Task: estimate the r2SCAN meta-GGA result for NH4I in Imm2, No. 44.
Answer: theoretical smallest direct gap 4.317 eV

Task: estimate the DFT (PBEsol) result for CuAu-ordered GaAlAs2 in P-4m2 (-2.25% biaxial strain in the (100) plane, other dimensions held).
Answer: theoretical smallest direct gap 1.062 eV

Q: What does TASK give for PdGa2F6 in Fm-3m?
A: The theoretical smallest direct gap is 1.746 eV.

Q: What does DD-PBE0 give for InAsO3 in R3m, No. 160?
A: The theoretical smallest direct gap is 5.823 eV.

Q: What does DFT-LDA give for Sb2Se2Te in R3m, No. 160 (-2% uniaxial strain parallel to [0001])?
A: The theoretical smallest direct gap is 0.379 eV.

Q: What does TASK give for RbNaLi2Se2 in P4mm, No. 99?
A: The theoretical smallest direct gap is 4.648 eV.

Task: estimate the HSE06 hybrid DFT result for Sc2PbSnO6 in R3, No. 146 (under biaxial strain of +1% in the (0001) plane).
Answer: theoretical smallest direct gap 3.523 eV, energy relative to the unstrained cell 2.569 meV/atom and mean in-plane stress, positive in tension 3.136 GPa

Task: estimate the HSE06 hybrid DFT result for Cu2ZnSiSe2Te2 in Fmm2 (+2% uniaxial strain along [001], other dimensions held).
Answer: theoretical smallest direct gap 1.046 eV, energy relative to the unstrained cell 2.404 meV/atom and uniaxial stress, positive in tension 1.578 GPa

Q: What does HSE06 hybrid DFT give for LuAl2Ga2N5 in R3m, No. 160?
A: The theoretical smallest direct gap is 3.380 eV.

Q: What does mBJ give for CaHg2ZnS4 in P3m1, No. 156?
A: The theoretical smallest direct gap is 1.594 eV.

Q: What does HSE06 hybrid DFT give for Ge5SnS5Te in P3m1, No. 156 (under biaxial strain of -2.4% in the (0001) plane) (remark: doubtful: the gap is so narrow that the bands may be crossed or inverted)?
A: The theoretical smallest direct gap is 1.237 eV.

Q: What does HSE06 hybrid DFT give for Mg2AsP7 in P1, No. 1 (under biaxial strain of +2% in the (001) plane)?
A: The theoretical smallest direct gap is 1.286 eV, the energy relative to the unstrained cell is 5.682 meV/atom and the mean in-plane stress, positive in tension is 2.205 GPa.